DFT results

Within HSE06+MBD (on r²SCAN+rVV10's structures), B₉C₂N₉ (space group Cm, monoclinic) (scheme: MBD, parts: layers) is found to have an E_exf (HSE06+MBD) of 23.4 meV/Å².
Within HSE06+MBD (on r²SCAN+rVV10's structures), TeSe2 (space group P-3m1) (scheme: MBD, parts: layers) is found to have an E_exf (HSE06+MBD) of 13.9 meV/Å².